{"formula": "NaBr3", "sg": "No. 166", "xc": "DFT (r2SCAN)", "high-frequency relative permittivity": 3.67, "lowest optical phonon frequency at Γ [cm^-1]": 57, "wavenumber of the highest vibrational mode at the Brillouin zone center with TO–LO splitting [cm^-1]": 231}
{"formula": "Ca2N", "sg": "No. 166", "xc": "DFT (r2SCAN)", "magnetic moment [μ_B/atom]": 0.00}